First-principles data

| Crystal | Space group | Case | lab value | Method | Remark | Surface formation energy [J/m2] |
|---|---|---|---|---|---|---|
| ordered ZrSi0.5Ge0.5 (010) surface | Pmn21, no. 31 | 14.0 Å thick film | - | SevenNet-0 (machine-learned potential) | - | 1.84 |
| h-MgO | P63/mmc | (10-10) surface, 18.3 Å film | MgO (Fm-3m): mean surface energy 1.2 J/m² (approximate experimental value) | rSCAN | doubtful: it includes the strain energy of another functional's geometry | 1.25 |
| YScN2 | P4/mmm | (110) surface, 16.6 Å film | - | PBE | - | 0.89 |
| Sn2SSe | Pmn21 | (100) surface, 6.2 Å film | - | PBEsol | - | 0.46 |
| CoNiSi2 (010) surface | Pmc21, no. 26 | 5.8 Å thick film | - | PBE | - | 2.95 |
| RbMoRuAs2 (100) surface | I-4m2, no. 119 | 3.9 Å thick film | - | MACE-MPA-0 (machine-learned potential) | - | 0.89 |
| PtPdSi2 (100) surface | Pmn21, no. 31 | 5.3 Å thick film | - | PBEsol | - | 1.64 |
| KSb2 (010) surface | C2/m, no. 12 | 8.4 Å thick film | - | PET-OMat-S (machine-learned potential) | - | 0.27 |